Computed values

* TiWAl2Co2 in Pm: PET-OMat-S (machine-learned potential) bulk modulus 167 GPa
* WMnCo₂P₂ in Pmn2₁: MACE-MPA-0 (machine-learned potential) bulk modulus 171 GPa
* cubic perovskite barium zirconate, R3m starting geometry: GGA-PBEsol bulk modulus 163 GPa
* RbLaSn₂S₆ in P4/mmm: SevenNet-l3i5 (machine-learned potential) bulk modulus 55 GPa
* InGaSSe in P-6m2: rVV10 bulk modulus 31 GPa
* SiPSe₃ in P2₁/c: PET-OMAD-S (machine-learned potential) bulk modulus 19 GPa
* NiCu₃Al₄ in Pmmm: PET-OMat-S (machine-learned potential) bulk modulus 130 GPa
* MgGeC₂N₄ in C2/m: PET-OMAD-S (machine-learned potential) bulk modulus 95 GPa
* TiZn in R-3m: GGA-PBE bulk modulus 93 GPa
* ordered AlSe₀.₇₅S₀.₂₅ in P3m1: PET-MAD-S 1.6+D3(BJ) (machine-learned potential) bulk modulus 31 GPa
* HfNbC₂ in Fd-3m: MACE-MPA-0 (machine-learned potential) bulk modulus 305 GPa
* ordered W₀.₅Mo₀.₅N in Pmm2: PET-OMAD-S (machine-learned potential) bulk modulus 342 GPa
* Mg2ScGa3O8 in R-3m: SevenNet-l3i5 (machine-learned potential) bulk modulus 152 GPa
* chalcopyrite MgSiAs2 in I-42d: SevenNet-0 (machine-learned potential) bulk modulus 59 GPa
* AgCrSeTe in R3m: LDA bulk modulus 73 GPa
* CuHfTiBi₃ in Pmm2: PET-OMat-S (machine-learned potential) bulk modulus 73 GPa
* tungsten trioxide in P4/nmm: GGA-PBE bulk modulus 150 GPa; vs lab value: WO3 (P21/c): bulk modulus 27 GPa
* Zr₂AgCuSi₄ in P-4m2: PET-OMat-S (machine-learned potential) bulk modulus 124 GPa
* B2 ScAg in Pm-3m: r²SCAN bulk modulus 89 GPa
* rock-salt LaAs in Fm-3m: PET-OMAD-S (machine-learned potential) bulk modulus 75 GPa; vs lab value: bulk modulus 92 GPa
* Pt₂PdNiSi₄ in Pm: SevenNet-0 (machine-learned potential) bulk modulus 151 GPa
* Cd₂AsI in R3m, keeping the Cd₂AsBr lattice: PBE+D3(BJ) bulk modulus 30 GPa
* InGaSeTe in R3m: PBE+D3(BJ) bulk modulus 27 GPa
* Li₂TaSbO₆ in R-3: CHGNet 0.3.0 (machine-learned potential) bulk modulus 124 GPa